Computed values

Calculations on a neutral S-on-Se antisite (site 2 of 5) in a sheet of Hf2TaSSe5 (27-atom cell) with BEEF-vdW (remark: doubtful) yield a WF of 5.12 eV.
Calculations on LaGa2Al4(100) (#65) (10.6 Å film) with DFT (PBEsol) yield a WF of 3.99 eV.
With HISS, we obtain for PtCuZn3(001) (#15) (8.7 Å film) a WF of 4.80 eV.
With r2SCAN-L, we obtain for the (10-10) surface of Sc3RhAl3Sn2 (P-62m) (18.0 Å film) a WF of 3.71 eV.
With DFT-LDA, we obtain for CoNiCu2(11-20) (#160) (3.7 Å film) a WF of 4.42 eV.
Calculations on TiNbAlN(11-20) (#187) (4.5 Å film) with HSE06 hybrid DFT yield a WF of 3.64 eV.
Calculations on the (001) surface of BaSrGe3 (Cmcm) (10.5 Å film) with HSE06 hybrid DFT yield a WF of 2.90 eV.
With HSE06 hybrid DFT, we obtain for Ca3ZnAl3Sn2(10-10) (#189) (6.3 Å film) a WF of 3.51 eV.
With r2SCAN meta-GGA, we obtain for PdAg(11-20) (#187) (8.4 Å film) a WF of 4.49 eV.
Calculations on a (101) film of TiHg (about 14 Å thick, with Pd for the outermost Hg) with HSE06 hybrid DFT (remark: doubtful) yield a WF of 3.84 eV.
With DFT (PBEsol), we obtain for Ni2B(111) (#225) (8.3 Å film) a WF of 4.74 eV.
With r2SCAN meta-GGA, we obtain for CaPt3Si(100) (#107) (6.0 Å film) a WF of 4.13 eV.